DFT results

| crystal | case | functional | remark | result |
|---|---|---|---|---|
| the gas-phase dissociative ionization e⁻ + MoOClBr → MoClBr + O⁺ + 2 e⁻ | - | CCSD(T)//ωB97X-D3(BJ) | not checked against measurements; some of this molecule's thresholds have a large triples correction | thermochemical onset at 0 K 20.29 eV |
| reduced-density amorphous InGaZnO4 (ρ = 5.53 g cm⁻³) | O atom (bonded to 1 In, 1 Ga and 1 Zn; 3.69 Å from the defect) at interstitial H (charge -1; as a hydroxyl; nearest metals Zn at 2.5 Å, Ga at 2.6 Å, In at 2.7 Å, Zn at 2.8 Å and Ga at 3.0 Å) | DFT-r2SCAN | not checked against measurements; a learned potential made the glass; the structure isn't a minimum in HSE06; metals trap two of the electrons, and in HSE06 such forms are almost never as stable as charge +1; includes a lasting rearrangement of the glass; without the cell's charged background, about 0.2 eV higher per unit of positive charge; with the core hole its sign may differ | O 1s BE shift (initial state only) vs. mean O BE of the defect-free film -0.12 eV; initial-state contribution to the O 1s binding energy shift, referenced to the same atom with no defect present 0.18 eV |
| Ti_Al at the 180° (10-10) domain wall in wurtzite AlN | IDB* zigzag inversion boundary, net charge +1 on the defect, defect density on the wall 1 per 93 Å², wall moving as a whole flat front | r2SCAN+rVV10 | not checked against measurements; uncorrected for its images' field, which can attract the wall | energy barrier for the domain wall to step through the defect in the easier direction 2.821 eV; Eb (wall step through the defect, harder direction) 2.854 eV; ΔE_barrier for the DW to pass the defect, overall, easier direction 3.182 eV; overall migration barrier of the domain wall past the defect in the harder direction 3.226 eV |
| bond scission of adsorbed SiH3CH3 that gives CH3* and SiH3* on Si-terminated C54-type TiSi2(111) | - | r2SCAN+rVV10//rev-vdW-DF2 | the same calculation in rev-vdW-DF2 missed its lab check | reaction barrier measured from the adsorbed reactant 0.81 eV; apparent activation barrier, referenced to the gas-phase reactant 0.36 eV |
| Si-terminated hexagonal MoSi2(10-11) with adsorbed CH3NCH2 | - | rev-vdW-DF2 | - | shortest interfacial C–Si bond, adsorbate C to surface Si 1.97 Å; shortest interfacial N–Si bond, adsorbate N to surface Si 1.84 Å; shortest interfacial N–Mo bond, adsorbate N to surface Mo 2.51 Å; largest C-H bond length inside the adsorbate 1.11 Å; largest C-N bond length inside the adsorbate 1.51 Å |
| SiO2(101) (α-cristobalite, single SiOH: 4.9 nm⁻²) | surface O atom (bonded to H and Si, and to Al of the adsorbate; 0.1 Å above the adsorbate-free surface's top heavy atom) beside intact adsorbed AlMe2(OiPr), surface coverage 0.61 nm⁻² | r2SCAN+rVV10 | - | bond length d(O-H) 0.97 Å; bond length d(O-Si) 1.68 Å; O–Al bond length to the adsorbate 1.97 Å |
| nitrogen-on-oxygen substitutional defect in amorphous indium-gallium-zinc oxide (In:Ga:Zn molar ratio of 3:1:2) | at the oxygen site whose three bonds to indium measured 2.07, 2.13 and 2.15 Å before defect formation | HISS | a learned potential made the glass; not checked against measurements, and a related check on crystals missed; a single hole may be bound too weakly; one site in one model | Ec − ε(-1/0) -0.27 eV; acceptor ionization energy (-1/0) 3.49 eV |
| 2×1 reconstruction of the clean Ge(001) surface | reaction SiH4(g) → SiH3* + H* (dissociative adsorption; SiH3 goes to the Ge atom and H to the Ga atom) at the two atoms of one dimer (bare Ge and bare Ga), surface cell area 2.56 nm² | transition-state theory on RPBE//r2SCAN+rVV10 | r2SCAN+rVV10 missed its lab check on barriers | base-10 logarithm of the per-site rate (s⁻¹, per free site) of barrier crossing from the gas at 1 Torr and 300 °C -5.0; base-10 logarithm of the per-site rate (s⁻¹, per free site) of barrier crossing from the gas at 1 Torr and 400 °C -3.8; base-10 logarithm of the per-site rate (s⁻¹, per free site) of barrier crossing from the gas at 1 Torr and 500 °C -2.9 |